Computed values

Crystal, Symmetry, Case, Functional, Remark, Result, experimental value
LiAgCrO₄, I4̄, -, DFT (r2SCAN), doubtful, hole mass (harmonic mean over directions) 8.156 m_e, -
silicon, C2/m, +2.4% biaxial strain in the (010) plane, DFT (LDA), -, "hole mass (harmonic mean over directions) 0.248 m_e; energy relative to the unstrained cell 14.16 meV/atom; mean in-plane stress, positive in tension 4.526 GPa", unstrained Si (Fd-3m): hole mass 0.49 m_e (300 K)
CaLa₂O₄, Fd3̄m, -, MS1, -, hole mass (harmonic mean over directions) 2.479 m_e, -
Tl₂VSCl₅, I4mm, on the lattice of Tl2TaSCl5, LAK, -, hole mass (harmonic mean over directions) 2.741 m_e, -
CsRbSn2O3, R-3m, +1.2% shear strain between [1-100] and [0001], r²SCAN-L, -, hole mass (harmonic mean over directions) 0.278 m_e; energy relative to the unstrained cell 0.254 meV/atom; shear stress 0.179 GPa, -
Sr4Hf3O10, I4/mmm, at 5 GPa, DFT-PBEsol, -, hole mass (harmonic mean over directions) 1.306 m_e, -
LaBi₂O₄Cl, P4/mmm, +0.5% biaxial strain in the (001) plane, vdW-DF-C09, -, hole mass (harmonic mean over directions) 1.039 m_e, -
Ag₄ScGaB₂S₈, C2, -, AM05, -, hole mass (harmonic mean over directions) 1.304 m_e, -